Calculated properties

Crystal	System	Method	Remark	Standard Gibbs free energy change at 25 °C [kJ/mol]
aqueous conversion of [Mg(C2H7O7P2)(H2O)4]⁺ (octahedral, singlet, ligand bound by 2 phosphoryl O, protonated at alcohol O and phosphoryl O ×3) to [Mg(C2H7O7P2)(H2O)5]⁺ (octahedral, singlet, ligand bound by 1 phosphoryl O, protonated at alcohol O and phosphoryl O ×3)	balanced by liquid water; ligand, in any protonation state: 1-hydroxyethane-1,1-diphosphonate	PBE0-D3(BJ)/SMD//B3LYP-D4 with no outer waters	not checked against measurements	7.2